Simulation summary

crystal & symmetry & case & measured & functional & heat of formation [eV per atom] \\
\hline
Ba16HfOsW6O40 & P1 & - & - & DFT (r2SCAN) & -2.9 \\
Pd3B & P21/c & non-spin-polarized & - & DFT (r2SCAN) & -0.3 \\
Ni2VPb & Cmmm & - & - & DFT (r2SCAN) & 0.0 \\
Ni2P & Fm-3m & - & Ni2P (P-62m): formation enthalpy -44 kcal/mol, or -0.636 eV/atom (298 K) & DFT (r2SCAN) & -0.5 \\